Measurements on MnAu (phase not stated) find an ordered moment of 4.6 μB (for Mn, neutron diffraction). Calculations on MnAu (Pm-3m) with r2SCAN meta-GGA (remark: not the ground state) yield a DOS within ~0.2 eV of EF of 0.411 states/eV per atom, a mean Fermi velocity ⟨vF⟩ of 9.550 10⁵ m/s, a DOS spin polarization near EF of -32.82 % and a largest local magnetic moment (spin contribution) of 4.167 μB.
With r2SCAN+D3(BJ), we obtain for Ga (Cmce) (-4.5% biaxial strain in the (001) plane) a DOS within ~0.2 eV of EF of 0.206 states/eV per atom, an E_strained − E_unstrained of 36.44 meV atom⁻¹ and a half-trace of the in-plane stress tensor (compression negative) of -6.909 GPa.
With r2SCAN meta-GGA, we obtain for PdAl2 (Fm-3m) a DOS within ~0.2 eV of EF of 0.370 states/eV per atom and a mean Fermi velocity ⟨vF⟩ of 10.96 10⁵ m/s.
Calculations on Ge2SbGaTe5 (P3m1) (+2% biaxial strain in the (0001) plane) with PBE+rVV10L (remark: doubtful) yield a DOS within ~0.2 eV of EF of 0.226 states/eV per atom.
With DFT (PBE), we obtain for WTi3Si4 (Pm) (at 5 GPa) a DOS within ~0.2 eV of EF of 0.558 states/eV per atom.
With r2SCAN+rVV10, we obtain for In3SbSe3Te3 (Pm) a DOS within ~0.2 eV of EF of 0.146 states/eV per atom.
Calculations on LaCeH6 (R-3m) with DFT-LDA yield a DOS within ~0.2 eV of EF of 0.944 states/eV per atom, a DOS spin polarization near EF of 98.54 % and a largest local magnetic moment (spin contribution) of 0.932 μB.
Calculations on AgIn (C2/m) (+3% biaxial strain in the (001) plane) with r2SCAN+SOC yield a DOS within ~0.2 eV of EF of 0.323 states/eV per atom, a mean Fermi velocity ⟨vF⟩ of 12.07 10⁵ m/s and a half-trace of the in-plane stress tensor (compression negative) of 2.154 GPa.
With WC, we obtain for WAl (P4/mmm) a DOS within ~0.2 eV of EF of 0.568 states/eV per atom and a mean Fermi velocity ⟨vF⟩ of 7.423 10⁵ m/s.
With r2SCAN meta-GGA, we obtain for Ni7Ru (Fm-3m) (remark: doubtful) a DOS within ~0.2 eV of EF of 0.987 states/eV per atom, a Voigt–Reuss–Hill shear modulus of 101.5 GPa, an isotropic Young's modulus in the Voigt–Reuss–Hill (VRH) scheme of 263.9 GPa, an elastic stiffness c11 of 305.1 GPa, an elastic stiffness c12 of 177.6 GPa and an elastic stiffness c44 of 138.5 GPa.
Calculations on CoFePtNi (Pmmm) with DFT (PBE) yield a DOS within ~0.2 eV of EF of 0.676 states/eV per atom, a DOS spin polarization near EF of -53.79 % and a largest local magnetic moment (spin contribution) of 2.891 μB.
With LDA (VWN), we obtain for WMoGe2Si2 (Cm) a DOS within ~0.2 eV of EF of 0.147 states/eV per atom.
With rSCAN, we obtain for IrNiGe (P63/mmc) a DOS within ~0.2 eV of EF of 0.498 states/eV per atom.
With r2SCAN+rVV10, we obtain for ZrTiSiGe (Pm) (at 6 GPa) a DOS within ~0.2 eV of EF of 0.234 states/eV per atom.
Calculations on NbNiV2Si4 (Pmm2) with DFT (PBEsol) yield a DOS within ~0.2 eV of EF of 0.479 states/eV per atom.
Calculations on HfMo (P-6m2) (on the lattice of HfV) with DFT (PBEsol) yield a DOS within ~0.2 eV of EF of 1.261 states/eV per atom and a mean Fermi velocity ⟨vF⟩ of 3.403 10⁵ m/s.